Simulation summary

We ran r²SCAN with HSE06 band edges on an In-on-P antisite in Ca3InP3 [No. 62] (site 4c at 0.05 0.25 0.37) and found that its emission width at 300 K (electron capture at charge 0) is 0.30 eV. When interstitial Zn (Zn_{i}) diffusion in gallium arsenide [No. 216] (zinc-blende, charge state 0) is calculated with HSE06, the migration barrier (in all three dimensions) is 1.34 eV. When the (10-1) surface of pseudowollastonite-type SrGeO3 [C2/c] (ending in O over Sr, from the bulk band edges) is calculated with HSE06, the electron affinity is 2.8 eV. We ran r²SCAN with HSE06 band edges on a Ga-on-Ag antisite in Ag2GaBSe4 [No. 82] (site 2a at 0 0 0) (remark: further charges may be stable) and found that its unpaired electrons (charge +2) is 0.00, its unpaired electrons (charge +1) is 1 and its unpaired electrons (charge 0) is 0.00. When an In-on-Ga antisite in ordered In0.5Ga1.5O3 [No. 2] (site 2i at 0.42 0.69 0.82, in the growth that favours it most) is calculated with r²SCAN with HSE06 band edges, the formation energy with Fermi level in mid gap is 0.17 eV. We ran r²SCAN+rVV10 with HSE06 band edges on interstitial H in 1T-ZrSe2 [P-3m1] (in the growth that favours it most) and found that its formation energy with Fermi level at valence band top (charge +1) is 0.80 eV and its formation energy with Fermi level at valence band top (charge -1) is 2.33 eV. When substitutional Ta on the Ce site in fluorite ceria (in the growth that favours it most) is calculated with r²SCAN with HSE06 band edges (remark: further charges may be stable), the formation energy with Fermi level in mid gap is 0.07 eV. We ran r²SCAN with HSE06 band edges on Si on S's site in olivine-type Mg2SiS4 [Pnma] (site 8d at 0.17 0.52 0.25) (remark: further charges may be stable) and found that its transition level above valence band (0/-1) is 2.49 eV, its transition level below conduction band (0/-1) is 1.54 eV, its transition level above valence band (-1/-2) is 3.46 eV and its transition level below conduction band (-1/-2) is 0.57 eV. When Ir vacancy in IrSb2 [P21/c] is calculated with r²SCAN with HSE06 band edges, the transition level above valence band (+1/0) is 0.32 eV, the transition level below conduction band (+1/0) is 0.44 eV, the transition level above valence band (0/-1) is 0.47 eV and the transition level below conduction band (0/-1) is 0.29 eV. When interstitial H in zinc gallium selenide [No. 111] (in the growth that favours it most) is calculated with r²SCAN with HSE06 band edges, the formation energy with Fermi level in mid gap is 1.33 eV. When the Hf2In (103) surface [No. 139] (top layer Hf2In, then Hf2In) is calculated with r2SCAN, the tensile surface stress averaged over directions is 1.6 N/m. We ran r2SCAN on the Y3ZrZn4 (001) surface [No. 123] (top layer Zn, then Y, Zn, Y, Zn and Zr) and found that its work function is 4.2 eV.